Computed values

When CH2CC adsorbed on Ru(0001) precovered with 3.9 CN per nm² (1.02 nm² cell) is calculated with r2SCAN+rVV10//rev-vdW-DF2 (remark: the same calculation in rev-vdW-DF2 missed its lab check on clean surfaces; the layer rearranges into a higher form than its reference, and a lower one may exist), the energy of formation from CH4(g) and H2(g) is 3.77 eV and the shift in adsorption energy vs. the clean surface (positive if weaker) is 0.51 eV.
When an N vacancy (charge +1; 5.1 Å into the amorphous Si3N4 from the interface at the Ga face (0001) of GaN; nearest its centre are Si at 1.7 Å, Si at 2.1 Å and N at 2.7 Å) in a stack of Si3N4/GaN stack with interfaces on the polar GaN faces is calculated with PBEsol on HSE06 geometries (remark: atoms' shifts narrowly missed their lab check; one small model of the interface; includes a wider rearrangement of the stack; atoms move off their sites), the initial-state contribution to the defect-induced Si 2p binding-energy shift of an atom 1.7 Å from the defect's center is 0.42 eV, the initial-state contribution to the defect-induced Si 2p binding-energy shift of an atom 2.1 Å from the defect's center is -0.43 eV, the defect-induced N 1s core-level binding energy shift (initial-state approximation, single atom at 2.7 Å from the defect centre, lower-valued of 2 groups there) is -1.13 eV, the defect-induced ΔEB(N 1s) (initial state, one atom 2.7 Å from the defect center, higher of 2 distinct values there) is 0.09 eV, the initial-state contribution to the defect-induced N 1s binding-energy shift of an atom 2.8 Å from the defect's center is 0.91 eV and the initial-state contribution to the defect-induced N 1s binding-energy shift of an atom 2.9 Å from the defect's center is 0.84 eV.